A neutral zirconium-on-palladium antisite defect (Zr_Pd) in Zr2RuPd [P4/mmm, No. 123] (32-atom supercell, elemental reference states) was studied in PET-OMat-S (machine-learned potential), where its formation energy equals 1.53 eV.
The (001) surface of Ba3Si2As4 [C2/c, No. 15] (12.9 Å slab) was studied in r2SCAN+D4 (remark: doubtful: it includes the strain energy of another functional's geometry), where its surface energy equals 0.44 J/m².
The (11-20) surface of SrCoAsO6 [P312] (4.9 Å film) was studied in PET-OMat-S+D3(BJ) (machine-learned potential), where its surface energy equals 0.71 J/m².
Within r²SCAN, a neutral indium-site vacancy (V_In) (site 1 of 2) in KScIn2Br6 [R3, No. 146] (30-atom simulation cell) (remark: doubtful) is found to have a net spin moment of the cell of 1 μB.
Hf3Zr2C3N2 [Cm, No. 8] was studied in r²SCAN, where its lattice constant a equals 5.659 Å, its lattice constant b equals 3.269 Å and its lattice constant c equals 13.50 Å.
Within HSE, a (100) thin film of Ta3Mo (~9 Å thick ({110} of the parent cubic lattice), outermost Mo replaced by V) is found to have a work function of 4.92 eV.
Within GGA-PBEsol, La4AlGa3 [C2/m] is found to have a bulk modulus of 61 GPa.
CsTl2NbTe3Se [Cm] was studied in r²SCAN, where its calculated band gap equals 1.69 eV.